According to DFT (r2SCAN), LaAgAlTaO₆ (P4/nmm) has a magnetic moment of 0.00 μB per atom.
According to r2SCAN+rVV10, CdMn₂FeTe₄ (I4̄2m) (remark: the magnetic order is undecided) has a magnetic moment of 0.00 μB per atom.
According to DFT (r2SCAN), Cs₂LaPd₅As₂ (Cmcm) has a magnetic moment of 0.00 μB per atom.
According to rev-vdW-DF2, MoS₃ (P2₁/m) has a magnetic moment of 0.00 μB per atom.
At the DFT (r2SCAN) level, Pt₈PTe₇ (Cm) shows a magnetic moment of 0.00 μB per atom.
According to DFT (r2SCAN), Ru₂MnIn (Fm3̄m) has a magnetic moment of 0.00 μB per atom.
At the r2SCANh level, lead-tin yellow type I (Pb₂SnO₄) (P4₂/mbc) shows a magnetic moment of 0.00 μB per atom.
At the r2SCAN+U level, ordered V₂W₀.₅Mo₁.₅O₁₁ (Cc) shows a magnetic moment of 0.00 μB per atom.
According to hybrid DFT (HSE06), La₂Te₃O₁₂ (P2₁/c) has a magnetic moment of 0.00 μB per atom.
According to DFT (r2SCAN), Mo₃NiPt₂ (Pmmn) has a magnetic moment of 0.00 μB per atom.
At the r2SCAN+rVV10 level, Li₄Zn₂InSbS₈ (P2) shows a magnetic moment of 0.00 μB per atom.
According to DFT (r2SCAN), Bi₂WO₆ (P321) has a magnetic moment of 0.00 μB per atom.
According to r2SCANh, Ag12GaIr11S24 (P-3m1) has a magnetic moment of 0.00 μB per atom.
At the DFT (r2SCAN) level, ordered Cs₀.₅Rb₀.₅SnI₃ (Pmc2₁) shows a magnetic moment of 0.00 μB per atom.
At the DFT (r2SCAN) level, Cu3Al2Te5 (Cmc21) shows a magnetic moment of 0.00 μB per atom.
At the HSEsol level, Y₇Cu₁₆Sc₈BTe₃₂ (Cm) shows a magnetic moment of 0.00 μB per atom.